Simulation summary

crystal; space group; method; net magnetization [μ_B/atom]
CaBaGeTe4; I-4; r2SCAN+rVV10; 0.0
CaSiAs2; I-42d; r²SCAN; 0.0